Calculated properties

formula	case	method	remark	weakest principal phosphorus-31 hyperfine coupling [MHz]	³¹P hyperfine parameter Ayy (principal value of intermediate magnitude) [MHz]	³¹P A-tensor principal component of greatest magnitude [MHz]
GaP	interstitial Ga (Ga_i), charge 0, spin 1/2, about Cs symmetry, nucleus: P with 4 Ga at 2.33 to 2.36 Å, 5.16 Å from the atom with the most spin	HSE06	this charge is never the stable one; the state is in doubt; the isotropic part lacks core polarization	48.3	48.3	60.5